Calculated properties

RPBE//rev-vdW-DF2 predicts that the reaction Rh(hfac)(CO)2(g) + 5/4 O2(g) → Rh(s) + CF3CHO(g) + 3/2 CF2O(g) + 1/2 CO2(g) + 3 CO(g) (hfac: hexafluoroacetylacetonate) (remark: this method missed its lab check, putting depositions too far uphill) has an electronic energy change of the reaction, ΔE of -2.47 eV, a reaction Gibbs energy at 200 °C with all gaseous species at partial pressures of 1 bar of -5.65 eV, a reaction Gibbs energy at 300 °C with all gaseous species at partial pressures of 1 bar of -6.26 eV and a reaction Gibbs energy at 400 °C with all gaseous species at partial pressures of 1 bar of -6.86 eV.

r2SCAN on HSE06 geometries gives F on O's site in HfO2 [Pca21] (charge 0, spin 1/2, on the O site with 3 Hf at a mean 2.10 Å, about C1 symmetry, nucleus: Hf with 7 O at 2.06 to 2.25 Å, 3.16 Å from the atom with the most spin) (remark: this charge is never the stable one; the electron may be partly the host's own) an atomic spin population (Voronoi partitioning) of 0.213 electrons.

HSE06 on r2SCAN geometries predicts that a Ga atom (bonded to 4 O at 1.81 to 1.89 Å) in amorphous InGaZnO4 of low density (5.53 g/cm³) (defect-free, quenched sample 6) (remark: such values missed their lab check; a learned potential made the glass) has a ⁷¹Ga quadrupole coupling C_Q (eQV_zz/h) of 13.7 MHz.

HSE06 on r2SCAN geometries gives an O atom (bonded to 4 In; 3.01 Å from the defect) at an O vacancy (charge +2; the missing O was bonded to 3 In and 1 Zn; nearest metals In at 2.4 Å, In at 2.4 Å, In at 2.5 Å, Zn at 2.5 Å and Zn at 3.2 Å) in amorphous oxide with a metal composition of In:Ga:Zn = 4:1:1 (remark: such values missed their lab check; a learned potential made the glass) a ¹⁷O quadrupole coupling C_Q (eQV_zz/h) of 0.82 MHz.

r2SCAN ΔSCF on r2SCAN+rVV10 geometries gives a surface Ru atom (bonded to 9 Ru, and to N of the adsorbate; 0.1 Å above the adsorbate-free surface's top heavy atom; one of 4 alike) beside reacted Sn(NMe2)4 (split into C6H18N3Sn (on Ru) and C2H6N (on Ru)) on adsorbate-free Ru(0001) (coverage 0.99 × 10¹⁴ cm⁻²) (remark: its lab check passed, but had no case like this; other products may be lower) a Ru 3d5/2 core-level binding energy relative to EF (calibrated against one experimental peak) of 279.79 eV, a Ru 3d5/2 binding energy shift relative to the substrate peak of -0.20 eV, an initial-state term of ΔEB(Ru 3d5/2) relative to the substrate line of -0.17 eV and a Ru 3d5/2 final-state shift vs. the substrate line of -0.03 eV.

DD-PBE0 on HSE06 geometries predicts that H at an interstitial site adjacent to H at an interstitial site in alpha-alumina [R-3c] (charge -1, spin 1/2, about C1 symmetry, nucleus: Al with 6 O at 1.87 to 2.00 Å and 1 H at 1.91 Å, 1.91 Å from the atom with the most spin) (remark: this charge is never the stable one) has an e²qQ/h of ²⁷Al of -2.45 MHz and an atomic spin population (Voronoi partitioning) of 0.004 electrons.

optB88-vdW on rev-vdW-DF2 geometries gives an ordered monolayer of the phosphonic acid C8H19O3P (R-PO(OH)2 → RPO3H* + ½ H2, R = octyl) on bare Mo(110) substrate (molecules packed at 4.09 per nm², 2 to a cell) (remark: not checked against measurements; noisy by about 0.05 eV) a WF of the uncoated surface of 4.86 eV.

HSE06 ΔSCF on r2SCAN+rVV10 geometries predicts that an N atom (in C9H17HfN2O3; bonded to 2 C and Hf; accepting an H bond from O; one of 2 alike) of the adsorbed product of the step O-Hf(C5H5)(NMe2)2* + O3 → O-Hf(NMe2)2(C5H5O3)* (earlier: HfCp(NMe2)3 binds at O-H and loses NMe2 as HNMe2) on OH-terminated α-cristobalite SiO₂(101) bearing 4.9 single Si–OH groups per square nanometer (coverage 0.61 × 10¹⁴ cm⁻²) (remark: not checked against measurements; the product may have lower forms) has a ΔBE(N 1s) vs. N bonded to 2 C and 1 Hf in HfCp(NMe2)3(g) of 0.55 eV.

harmonic transition-state theory on rev-vdW-DF2 gives the reaction AlI* → Al* + I* on Al/Ni-terminated NiAl(110) precovered with 3.2 I per nm² (0.94 nm² cell) (remark: this method missed its lab check on clean surfaces' barriers; the barrier may be too high, as the path starts above the reactants' lowest state; any barrier to entering the layer is left out; an earlier saddle may be higher) a log₁₀ of the reaction probability per gas-surface collision at 300 °C, without blocking by the layer of 0.0.

r2SCAN-D4//ωB97X-D3(BJ) predicts that gaseous CF3NF2 (name: pentafluoromethylamine) (remark: not checked against measurements) has an adiabatic electron affinity (anion optimises to a greatly stretched structure) of 1.92 eV and a vertical photodetachment energy of the anion (markedly stretched structure) of 4.11 eV.

r2SCAN with HSE06 band edges gives a Pb-for-Zr substitution in monoclinic zirconia [P2₁/c] (remark: a further charge may be stable) a max. stable charge state q of 0.00 e and a minimum stable charge q_min of -2 e.

r2SCAN-D4/SMD//B3LYP-D4 gives the aqueous cleavage of the Si-O bond of Si(OH)2F-OSiH3 (a cluster model of SiO2) by H2O2 (keeping its O-O bond) (3 further explicit waters, etchant at 1 mol/L, associative path) (remark: this method missed its lab check; the change with temperature is unreliable) a log10 of the pseudo-first-order Eyring rate constant per bond in s⁻¹ at 80 °C and 1 mol/L etchant of 0.8.

DD-PBE0 on HSE06 geometries predicts that a missing N atom adjacent to an Al-for-Si substitution in β-silicon nitride (charge +1, spin 1/2, on the N site with 3 Si at a mean 1.73 Å, about Cs symmetry, nucleus: Si with 3 N at 1.69 Å, with the most spin, mean of 2 alike) (remark: this charge is never the stable one; the isotropic part lacks core polarization) has an isotropic ²⁹Si hyperfine parameter A_iso of -143 MHz and a ²⁹Si dipolar hyperfine coupling T (A∥ = a_iso + 2T) of -19.4 MHz.

r2SCAN meta-GGA gives an O atom (bonded to 3 In and 1 Zn; 3.00 Å from the defect) at an O vacancy (charge +2; the missing O was bonded to 2 In and 1 Ga; nearest metals In at 2.3 Å, In at 2.3 Å, Ga at 2.4 Å, Zn at 2.6 Å and Zn at 3.4 Å) in amorphous oxide with a metal composition of In:Ga:Zn = 4:2:3 (remark: not checked against measurements; a learned potential made the glass; without the cell's charged background, about 0.2 eV higher per unit of positive charge; with the core hole its sign may differ) an O 1s XPS binding energy shift (initial-state approximation) referenced to the mean of all O sites in the defect-free film of -0.01 eV and an initial-state O 1s core-level shift (CLS) from the same atom's binding energy in the pristine structure of 0.29 eV.

vdW-DF2 gives InMe3 adsorbed on θ-TaN(0001), with a full layer of NH in the places of the next N (adsorbed as the whole molecule, 1.12 per square nanometre) (remark: not checked against measurements; an idealized termination) an adsorption energy, defined as E(adsorbate/surface) − E(surface) − E(free adsorbate) of -0.58 eV.

r2SCAN meta-GGA predicts that a Zn atom (bonded to 3 O; to 4 O without the defect; 2.52 Å from the defect) at an O vacancy (charge +2; the missing O was bonded to 1 Ga and 2 Zn; nearest metals Zn at 2.4 Å, Zn at 2.5 Å, Ga at 3.0 Å, Zn at 3.6 Å and Zn at 3.6 Å) in amorphous In-Ga-Zn oxide (In:Ga:Zn = 1:1:2) (remark: such values missed their lab check; a learned potential made the glass) has a ⁶⁷Zn quadrupolar coupling constant C_Q of 47.8 MHz and an EFG asymmetry parameter η of 0.63.

r2SCAN+rVV10 predicts that a loss peak (mostly the Si-H stretch of SiH bonded to three Si) in the infrared difference spectrum (after less before, reacting groups only, field normal to the surface, 20 cm-1 line width) of the step SiH2Cl2(g) → SiHCl2* + H* (at two bonded surface atoms (bare Ge and bare Ge)) on Si(110) surface with all other sites capped by H (supercell cross-section 1.3 nm²) (remark: not checked against measurements; this method's intensities are noisy on Si and Ge, and weak ones by twofold or more; the product may have lower forms) has a per-cell reduction in infrared intensity IIR, from peak height as a single-line equivalent of 16 km/mol.

optB86b-vdW on r2SCAN geometries gives a Cu-for-B substitution in titanium diboride [P6/mmm] (remark: not checked against measurements; may not be converged with the cell's size) a Cu impurity formation energy, referenced to bulk Cu and bulk B of 3.61 eV.

HSE06 on r2SCAN geometries predicts that an In atom (bonded to 5 O; 3.78 Å from the defect) at an O vacancy holding two H (charge 0; as two H on metals; the missing O was bonded to 4 In; nearest metals In at 1.8 Å, In at 2.4 Å, In at 2.5 Å, In at 3.1 Å and In at 3.7 Å) in In₂O₃ with an amorphous structure (remark: such values missed their lab check, which had only other elements; a learned potential made the glass; the sign means little, as η is near 1) has a ¹¹⁵In quadrupolar coupling constant C_Q of -133 MHz.

HSE06 hybrid DFT predicts that In-substituted wurtzite Al₀.₇₅Sc₀.₂₅N (12.5% cation-site substitution) (zero external stress, random alloy modelled by one Al₃₀Sc₁₂In₆N₄₈ SQS) (remark: the same calculation in r2SCAN+rVV10 missed its lab check) has a thickness-mode electromechanical coupling coefficient kt² of 13.4 %.

r2SCAN meta-GGA gives one impact of a neutral 6.8 eV Xe atom on clean (111) surface of platinum (incident axis tilted 30° from the surface normal, two top-layer Pt atoms 1.38 and 1.12 Å off axis, slab T = 0 K, at the time step of largest force on the projectile) (remark: not checked against measurements; one trajectory, not a mean) a potential energy referenced to the undisturbed surface and a distant projectile of 3.24 eV.

r2SCAN meta-GGA gives Hf diffusion by exchange with a vacancy in copper dialuminide [I4/mcm] (substitutional on the Al site, paired with V_Al) a QTAIM charge of Hf in the ground-state configuration of 1.30 e, a magnetic moment of the hafnium atom in the minimum-energy configuration of 0.0 Bohr magnetons, a defect-induced volume change upon relaxation, lowest-energy state of -7.6 Å3, a d_min(Hf-Al) in the lowest-energy configuration of 2.86 Å and a d_min(Hf-Cu) in the lowest-energy configuration of 3.16 Å.

HSE06 + Boltzmann transport with a constant mean free path predicts that the Mg-Cu-Sn compound MgCu₄Sn [F-43m] (geometry optimized at the r²SCAN level) (remark: the same calculation in r2SCAN missed its lab check; the mean Hall coefficient's sign depends on the scattering that is assumed) has a low-field Hall coefficient R0 at T = 295 K of 4.09 ×10⁻¹⁰ m³/C.

optB88-vdW//rev-vdW-DF2 predicts that the reaction star-C4* → CCC* + C* on Al-terminated Al3Ta(110) (star-C4: three bare carbon atoms around a fourth) (remark: not checked against measurements) has a reaction energy at infinite separation of the adsorbed species of -0.51 eV.